[r2SCAN+rVV10] orthorhombic platinum indium antimonide Pt3In2Sb [P212121, orthorhombic]: E_form = -0.41 eV/atom
[r2SCAN meta-GGA] cubic Na12MgZn12In4Ge16 [I-43m, cubic]: E_form = 0.02 eV/atom
[TASK] TiSnO3 [R3m]: calculated difference between the minimum direct gap and the fundamental gap with the TASK functional = 0.19 eV
[r2SCAN meta-GGA] Li3BaYMg2Sb4 [P3m1], (11-20) surface: E_surf = 0.64 J m⁻²
[r2SCANh] monoclinic MgTiO2F2 [Pc, monoclinic]: calculated Eg (direct) = 4.18 eV, D_calc = 3.68 g cm⁻³, energy above the convex hull of competing phases = 138 meV per atom
[G₀W₀@r2SCAN (with r2SCAN's spin-orbit coupling added)] ilmenite-type ZnGeO3 [R-3]: calculated direct QP gap (G₀W₀+SOC) = 5.22 eV, calculated G0W0+SOC direct–fundamental gap difference = 0.22 eV
[HSE06 hybrid DFT] CdBe5Se6 [P-4m2]: calculated Eg (direct) = 2.47 eV, calculated energy gap including spin-orbit interaction = 2.38 eV, D_calc = 4.66 g cm⁻³, energy above the convex hull of competing phases = 45 meV per atom
[r2SCAN meta-GGA] trigonal TaFe2Ru9Ga6 intermetallic [P-31m, trigonal]: calculated energy gap = 0.00 eV
[r2SCAN meta-GGA] PtGeO4 [P2/m], temperature: 300: largest principal value of the r2SCAN BTE lattice thermal conductivity tensor at 300 K = 45.70 W/(m K), average lattice thermal conductivity κL at 300 K without isotope scattering (Boltzmann transport equation, r2SCAN) = 32.38 W/(m K), τ_4ph⁻¹/τ_tot⁻¹ for heat-carrying modes (r2SCAN-BTE, T = 300 K) = 14.9 %, phonon mean free path at 50% cumulative lattice thermal conductivity at 300 K (BTE, r2SCAN) = 67.2 nm, lattice thermal conductivity along the a axis at 300 K from the Boltzmann transport equation with r2SCAN = 23.68 W/(m K), lattice contribution to the thermal conductivity along b at 300 K (Boltzmann transport, r2SCAN meta-GGA) = 45.70 W/(m K)
[r2SCAN meta-GGA] Cs3BaBiZrTe3 [P21/c], temperature: 300: largest principal value of the r2SCAN BTE lattice thermal conductivity tensor at 300 K = 0.22 W/(m K), average lattice thermal conductivity κL at 300 K without isotope scattering (Boltzmann transport equation, r2SCAN) = 0.20 W/(m K), τ_4ph⁻¹/τ_tot⁻¹ for heat-carrying modes (r2SCAN-BTE, T = 300 K) = 19.0 %, phonon mean free path at 50% cumulative lattice thermal conductivity at 300 K (BTE, r2SCAN) = 4.0 nm, lattice thermal conductivity along the a axis at 300 K from the Boltzmann transport equation with r2SCAN = 0.20 W/(m K), lattice contribution to the thermal conductivity along b at 300 K (Boltzmann transport, r2SCAN meta-GGA) = 0.20 W/(m K)
[r2SCANh] monoclinic gold gallium aluminum sulfide Au2GaAlS4 [P2/m, monoclinic]: E_form = -0.70 eV/atom
[HSE06 hybrid DFT] orthorhombic cesium rubidium indium antimonide CsRbInSb2 [Cmcm, orthorhombic]: calculated Eg (direct) = 1.02 eV, calculated energy gap including spin-orbit interaction = 1.02 eV